Calculated properties

Within MACE-MPA-0 (machine-learned potential), Al5CuCo [Cm, monoclinic] (+2.4% strain applied along the [010] axis) is found to have an energy relative to the unstrained cell of 3.049 meV/atom and a uniaxial stress, positive in tension of 2.656 GPa.
hexagonal Gd2O3 [P-3m1] (+2% biaxial strain in the (0001) plane, other dimensions held) was studied in WC, where its largest spin moment on one atom equals 7.010 μB.
MgCaPI [R3m, rhombohedral] was studied in PBE, where its formation energy equals -1.17 eV per atom.
Within EAM (force field), Ni2Cu3 [C2/m] (-2.4% biaxial strain in the (001) plane) is found to have a volume of 11.4 Å³ per atom.
Experimentally, GaPO4 (P3121) has a formation enthalpy of -1413 kJ/mol, or -2.441 eV/atom (trigonal). α-GaPO4 was studied in SevenNet-0 (machine-learned potential), where its formation energy equals -2.16 eV per atom.
W3Ta2 [Fmmm, orthorhombic] (-2% strain applied along the [100] axis) was studied in PBEsol, where its density of states within about 0.2 eV of the Fermi level equals 0.525 states/eV per atom, its energy relative to the unstrained cell equals 6.887 meV/atom and its uniaxial stress, positive in tension equals -7.185 GPa.
AlGa2N3 [P3m1, trigonal] (+1.5% strain applied along the [11-20] axis) was studied in PBE, where its electron effective mass equals 0.21 electron masses.
Within MACE-MPA-0 (machine-learned potential), ZnFeTe2 [P-4m2, tetragonal] is found to have an elastic Debye temperature of 211.2 K.
HfVN2 [Pmmn] was studied in PBE, where its volume equals 10.2 Å³ per atom.
YCd2InO5 [P63/mmc] was studied in r2SCAN, where its formation energy equals -2.12 eV per atom.
Within PET-OMAD-S (machine-learned potential), CdSnS2 [P4/mmm, tetragonal] is found to have a lowest optical phonon at the zone centre (negative if imaginary) of 51.93 cm⁻¹.
LiK4F5 [R-3m, rhombohedral] was studied in SevenNet-0 (machine-learned potential) (remark: without LO-TO splitting), where its highest zone-center phonon equals 396 cm⁻¹.